low-density amorphous structure of InGaZnO4 at 5.24 grams per cubic centimetre, Zn atom (bonded to 4 O at 1.89 to 2.31 Å), quenched sample no. 8, free of defects by HSE06 on r²SCAN geometries (remark: such values missed their lab check; a learned potential made the glass; the sign means little, as η is near 1) -> ⁶⁷Zn C_Q 35.9 MHz
non-crystalline In–Ga–Zn oxide with [In]:[Ga]:[Zn] = 1:3:2, Zn atom (bonded to 4 O; 3.76 Å from the defect) at interstitial H (charge +1; as a hydroxyl; nearest metals Ga at 2.5 Å, In at 2.6 Å, Zn at 2.7 Å, Ga at 2.9 Å and Ga at 3.3 Å) by r²SCAN (remark: such values missed their lab check; a learned potential made the glass; the sign means little, as η is near 1) -> ⁶⁷Zn C_Q -11.1 MHz, quadrupolar asymmetry 0.99
non-crystalline In–Ga–Zn oxide with [In]:[Ga]:[Zn] = 3:1:2, Zn atom (bonded to 4 O at 1.92 to 2.05 Å), quenched sample no. 3, free of defects by HSE06 on r²SCAN geometries (remark: such values missed their lab check; a learned potential made the glass) -> ⁶⁷Zn C_Q 11.2 MHz
amorphous In-Ga-Zn oxide (In:Ga:Zn = 2:3:1), Zn atom (bonded to 4 O; 3.82 Å from the defect) at an O vacancy (charge +2; the missing O was bonded to 1 In and 2 Ga; nearest metals Ga at 2.2 Å, In at 2.3 Å, Ga at 2.4 Å, Ga at 3.4 Å and Zn at 3.5 Å) by HSE06 on r²SCAN geometries (remark: such values missed their lab check; a learned potential made the glass) -> ⁶⁷Zn C_Q 13.2 MHz
non-crystalline In–Ga–Zn oxide with [In]:[Ga]:[Zn] = 4:2:3, Zn atom (bonded to 4 O; 2.35 Å from the defect) at interstitial H (charge +1; as a hydroxyl; nearest metals Zn at 2.3 Å, Zn at 2.6 Å, Zn at 2.7 Å, In at 2.8 Å and In at 2.8 Å) by r²SCAN (remark: such values missed their lab check; a learned potential made the glass) -> ⁶⁷Zn C_Q -13.4 MHz, quadrupolar asymmetry 0.82
non-crystalline In–Ga–Zn oxide with [In]:[Ga]:[Zn] = 1:1:2, Zn atom (bonded to 3 O; to 4 O without the defect; 2.62 Å from the defect) at an O vacancy holding one H (charge -1; as H on metal; the missing O was bonded to 1 Ga and 2 Zn; nearest metals Ga at 1.8 Å, Zn at 2.0 Å, Zn at 2.6 Å, Zn at 3.2 Å and Zn at 3.7 Å) by LAK on r²SCAN geometries (remark: such values missed their lab check; a learned potential made the glass; it may ionize in a larger cell; metals trap two of the electrons, and in HSE06 such forms are almost never as stable as charge +1; includes a lasting rearrangement of the glass) -> ⁶⁷Zn C_Q 48.3 MHz
non-crystalline In–Ga–Zn oxide with [In]:[Ga]:[Zn] = 2:1:2, Zn atom (bonded to 4 O at 1.98 to 2.03 Å), quenched sample no. 2, free of defects by HSE06 on r²SCAN geometries (remark: such values missed their lab check; a learned potential made the glass) -> ⁶⁷Zn C_Q 35.4 MHz
non-crystalline In–Ga–Zn oxide with [In]:[Ga]:[Zn] = 1:3:6, Zn atom (bonded to 4 O at 1.88 to 2.02 Å), quenched sample no. 3, free of defects by LAK on r²SCAN geometries (remark: such values missed their lab check; a learned potential made the glass; the sign means little, as η is near 1) -> ⁶⁷Zn C_Q 20.8 MHz